- LaIr2Ga2 intermetallic (space group I4/mmm), point defect V_Ga^0, 25-site supercell, all Δμ = 0 relative to the elemental phases: r2SCAN-L (remark: doubtful: it includes the strain energy of another functional's geometry) formation energy 2.65 eV